According to r2SCAN+U, monoclinic MnCO₃ (manganese carbonate) [P2/c, monoclinic] (evaluated at temperature T = 300 K) has a median MFP of heat-carrying phonons of 12 nm, a median vg of heat-carrying phonons of 3.1 km s⁻¹ and a thermal-conductivity-weighted median phonon lifetime of 3.4 ps. According to r2SCAN+rVV10, orthorhombic K₂VAs₂ [Ibam, orthorhombic] (evaluated at temperature T = 600 K) has a third-order anharmonic force in classically sampled thermal configurations as a percent of the harmonic force of 29, a four-phonon scattering as a percentage of all scattering of heat-carrying phonons of 19 and a coherences' conductivity κC as a percentage of total lattice thermal conductivity of 14. At the r2SCAN+rVV10 level, rhombohedral Ge₂O₃ [R3̄, rhombohedral] (evaluated at temperature T = 300 K) shows a lattice thermal conductivity of 28 W m⁻¹ K⁻¹, a κ_lat without phonon-isotope scattering of 29 W m⁻¹ K⁻¹, a phonon thermal conductivity for a grain size of 100 nm of 9.8 W m⁻¹ K⁻¹, a lattice thermal diffusivity αL of 12 mm²/s, a volumetric heat capacity at constant volume of 2.32 MJ/(m³ K) and an anharmonic linewidth/frequency (heat-capacity-weighted, %) of 1.4. According to HSE06 + SOC, holes in orthorhombic Ag₂SnSe₂S [Cmc2₁, orthorhombic] has a thermoelectric power (TEP) at 600 K with doping of 1e+18 per cubic centimetre of 683 μV/K, a thermoelectric power (TEP) at 600 K with doping of 1e+19 per cubic centimetre of 487 μV/K, a thermoelectric power (TEP) at 600 K with doping of 1e+20 per cubic centimetre of 292 μV/K and a thermoelectric power (TEP) at 600 K with doping of 1e+21 per cubic centimetre of 118 μV/K.